* CaGaH5 in P21, +1% biaxial strain in the (001) plane: r2SCAN lowest ω$_{opt}$(Γ) (< 0 if imaginary) 65.41 cm-1